First-principles data

optB86b-vdW on r2SCAN geometries gives dissolved Pd in Ni2Si (space group Pnma) (rich limits set by the pure elements or spontaneous vacancies, ignoring other compounds) (remark: not checked against measurements; this route is in doubt) a Ni-rich equilibrium activation enthalpy of interstitial diffusion, with its most stable site as the zero of energy of 4.07 eV and a Si-rich equilibrium activation enthalpy of interstitial diffusion, with its most stable site as the zero of energy of 4.85 eV.
RPBE on r2SCAN geometries predicts that Sn impurity in TaN (tantalum nitride) (space group No. 189) (chemical potentials bounded by the elemental phases or spontaneous vacancy formation, competing compounds not considered) (remark: not checked against measurements; may not be converged with the cell's size; this route is in doubt) has a Ta-rich equilibrium activation enthalpy of interstitial diffusion, with its most stable site as the zero of energy of 10.37 eV and a N-rich equilibrium activation enthalpy of interstitial diffusion, with its most stable site as the zero of energy of 12.33 eV.
optB86b-vdW on r2SCAN geometries predicts that dissolved Rh in RuSi (space group Pm-3m) (rich limits set by the pure elements or spontaneous vacancies, ignoring other compounds) (remark: not checked against measurements) has a Ru-rich equilibrium activation enthalpy of interstitial diffusion, with its most stable site as the zero of energy of 7.40 eV and a Si-rich equilibrium activation enthalpy of interstitial diffusion, with its most stable site as the zero of energy of 8.00 eV.
RPBE on r2SCAN geometries gives Os impurity in MoSi$_{2}$ (molybdenum disilicide) (space group No. 139) (chemical potentials bounded by the elemental phases or spontaneous vacancy formation, competing compounds not considered) (remark: not checked against measurements; may not be converged with the cell's size; this route is in doubt) a Mo-rich equilibrium activation enthalpy of interstitial diffusion, with its most stable site as the zero of energy of 7.23 eV and a Si-rich equilibrium activation enthalpy of interstitial diffusion, with its most stable site as the zero of energy of 8.61 eV.
optB86b-vdW on r2SCAN geometries predicts that Au impurity in ZrC (zirconium carbide) (space group No. 225) (chemical potentials bounded by the elemental phases or spontaneous vacancy formation, competing compounds not considered) (remark: not checked against measurements) has a Zr-rich equilibrium activation enthalpy of interstitial diffusion, with its most stable site as the zero of energy of 7.30 eV and a C-rich equilibrium activation enthalpy of interstitial diffusion, with its most stable site as the zero of energy of 6.12 eV.
r2SCAN meta-GGA predicts that Mg impurity in MoC (molybdenum monocarbide) (space group No. 187) (chemical potentials bounded by the elemental phases or spontaneous vacancy formation, competing compounds not considered) (remark: not checked against measurements) has a Mo-rich equilibrium activation enthalpy of interstitial diffusion, with its most stable site as the zero of energy of 6.19 eV and a C-rich equilibrium activation enthalpy of interstitial diffusion, with its most stable site as the zero of energy of 6.62 eV.
optB86b-vdW on r2SCAN geometries predicts that Sn impurity in HfB$_{2}$ (hafnium diboride) (space group No. 191) (chemical potentials bounded by the elemental phases or spontaneous vacancy formation, competing compounds not considered) (remark: not checked against measurements; may not be converged with the cell's size; this route is in doubt) has a Hf-rich equilibrium activation enthalpy of interstitial diffusion, with its most stable site as the zero of energy of 10.41 eV and a B-rich equilibrium activation enthalpy of interstitial diffusion, with its most stable site as the zero of energy of 12.84 eV.
optB86b-vdW on r2SCAN geometries gives Zn impurity in Mo$_{2}$C (dimolybdenum carbide) (space group No. 60) (chemical potentials bounded by the elemental phases or spontaneous vacancy formation, competing compounds not considered) (remark: not checked against measurements) a Mo-rich equilibrium activation enthalpy of interstitial diffusion, with its most stable site as the zero of energy of 4.06 eV and a C-rich equilibrium activation enthalpy of interstitial diffusion, with its most stable site as the zero of energy of 4.34 eV.
optB86b-vdW on r2SCAN geometries gives Pd impurity in Ni$_{3}$Si (trinickel silicide) (space group No. 221) (chemical potentials bounded by the elemental phases or spontaneous vacancy formation, competing compounds not considered) (remark: not checked against measurements) a Ni-rich equilibrium activation enthalpy of interstitial diffusion, with its most stable site as the zero of energy of 4.40 eV and a Si-rich equilibrium activation enthalpy of interstitial diffusion, with its most stable site as the zero of energy of 5.00 eV.
PBEsol on r2SCAN geometries gives Nb impurity in TiSi$_{2}$ (titanium disilicide) (space group No. 63) (chemical potentials bounded by the elemental phases or spontaneous vacancy formation, competing compounds not considered) (remark: not checked against measurements) a Ti-rich equilibrium activation enthalpy of interstitial diffusion, with its most stable site as the zero of energy of 6.19 eV and a Si-rich equilibrium activation enthalpy of interstitial diffusion, with its most stable site as the zero of energy of 7.99 eV.
optB86b-vdW on r2SCAN geometries predicts that Sb impurity in Ti$_{2}$N (dititanium nitride) (space group No. 136) (chemical potentials bounded by the elemental phases or spontaneous vacancy formation, competing compounds not considered) (remark: not checked against measurements) has a Ti-rich equilibrium activation enthalpy of interstitial diffusion, with its most stable site as the zero of energy of 1.96 eV and a N-rich equilibrium activation enthalpy of interstitial diffusion, with its most stable site as the zero of energy of 4.13 eV.
optB86b-vdW on r2SCAN geometries predicts that Na impurity in ZrSi$_{2}$ (zirconium disilicide) (space group No. 63) (chemical potentials bounded by the elemental phases or spontaneous vacancy formation, competing compounds not considered) (remark: not checked against measurements) has a Zr-rich equilibrium activation enthalpy of interstitial diffusion, with its most stable site as the zero of energy of 4.53 eV and a Si-rich equilibrium activation enthalpy of interstitial diffusion, with its most stable site as the zero of energy of 4.11 eV.
RPBE on r2SCAN geometries gives Pt impurity in Nb$_{2}$N (diniobium nitride) (space group No. 162) (chemical potentials bounded by the elemental phases or spontaneous vacancy formation, competing compounds not considered) (remark: not checked against measurements; a lower, disordered structure isn't counted; this route is in doubt) a Nb-rich equilibrium activation enthalpy of interstitial diffusion, with its most stable site as the zero of energy of 4.06 eV and a N-rich equilibrium activation enthalpy of interstitial diffusion, with its most stable site as the zero of energy of 5.27 eV.
PBEsol on r2SCAN geometries predicts that dissolved Be in ZrB2 (space group P6/mmm) (rich limits set by the pure elements or spontaneous vacancies, ignoring other compounds) (remark: not checked against measurements; may not be converged with the cell's size; this route is in doubt) has a Zr-rich equilibrium activation enthalpy of interstitial diffusion, with its most stable site as the zero of energy of 7.69 eV and a B-rich equilibrium activation enthalpy of interstitial diffusion, with its most stable site as the zero of energy of 6.07 eV.
PBEsol on r2SCAN geometries predicts that Zn impurity in Nb (niobium) (space group No. 229) (remark: the same calculation in r2SCAN missed its lab check) has an equilibrium activation enthalpy of interstitial diffusion, with its most stable site as the zero of energy of 3.29 eV.
PBEsol on r2SCAN geometries gives dissolved Os in HfN (space group Fm-3m) (rich limits set by the pure elements or spontaneous vacancies, ignoring other compounds) (remark: not checked against measurements) a Hf-rich equilibrium activation enthalpy of interstitial diffusion, with its most stable site as the zero of energy of 6.04 eV and a N-rich equilibrium activation enthalpy of interstitial diffusion, with its most stable site as the zero of energy of 7.58 eV.